MgSc2TiS6 in R-3 by DFT (r2SCAN) → ρ 2.86 g/cm^3, decomposition energy (negative if stable) 43 meV/atom, cohesive energy of the solid 5.05 eV per atom
Sc2Si5Sb3 in P-1 by r2SCAN+rVV10 → ρ 4.14 g/cm^3, decomposition energy (negative if stable) 104 meV/atom, cohesive energy of the solid 4.44 eV per atom, N(E_F) 0.08 per eV per atom
HfCo2Bi in P3 by r2SCAN+rVV10 → ρ 12.26 g/cm^3, decomposition energy (negative if stable) 40 meV/atom, cohesive energy of the solid 5.02 eV per atom
Ba2NiPdNH in Pmmm by DFT (r2SCAN) → ρ 6.53 g/cm^3, decomposition energy (negative if stable) 75 meV/atom, cohesive energy of the solid 3.87 eV per atom, N(E_F) 0.38 per eV per atom
InVO3 in P4mm by r2SCAN+U → ρ 5.46 g/cm^3, decomposition energy (negative if stable) 291 meV/atom, N(E_F) 0.17 per eV per atom
NiFe2SiO6 in C2/m by r2SCAN+U → ρ 4.80 g/cm^3, decomposition energy (negative if stable) 25 meV/atom
BiTa2S7 in C2/m by r2SCAN+rVV10 → ρ 6.50 g/cm^3, decomposition energy (negative if stable) 139 meV/atom, cohesive energy of the solid 4.81 eV per atom, N(E_F) 0.19 per eV per atom
TlPb3O3F in Pm by r2SCAN+rVV10 → ρ 9.41 g/cm^3, cohesive energy of the solid 3.98 eV per atom